When substitutional chromium on the magnesium site (Cr_Mg) in magnesium oxide MgO (charge +2, spin 1, about C2h symmetry, nucleus: Mg with 6 O at 2.06 to 2.14 Å, 3.01 Å from the atom with the most spin, mean of 8 alike) is calculated with HSE06 (remark: the isotropic part lacks core polarization), the magnesium-25 hyperfine interaction along the principal axis of weakest coupling is -0.57 MHz, the ²⁵Mg A-tensor eigenvalue ranked second by absolute value is -0.58 MHz and the magnesium-25 hyperfine interaction along the principal axis of strongest coupling is -1.19 MHz.